With HSE06, we obtain for IrCo$_{5}$Ni (space group I4mm) a total magnetic moment per atom of 1.61 Bohr magnetons per atom.